Formula, Symmetry, Functional, Compression modulus [GPa]
W₂CoIrNi₂Si₆, Fmm2, GGA-PBEsol, 184
Ni₅Pb, Cmmm, GGA-PBEsol, 183
BaInAs, P3m1, PET-MAD-S 1.6 (machine-learned potential), 38
Ge₂P₂Te₅, P3̄m1, rVV10, 41